DFT results

Formula	Space group	Case	Functional	Result
MgTiPtIr	F-43m	-	WC	DOS near E<sub>F</sub> (about ±0.2 eV) 0.687 states/eV per atom; average band velocity magnitude at E<sub>F</sub> 4.150 10⁵ m/s
orthorhombic Hf<sub>3</sub>CO<sub>2</sub>	Immm	+2% (001) biaxial strain	HISS+SOC	DOS near E<sub>F</sub> (about ±0.2 eV) 0.235 states/eV per atom; elastic strain energy 12.45 meV per atom; average in-plane stress (tensile positive) 7.788 GPa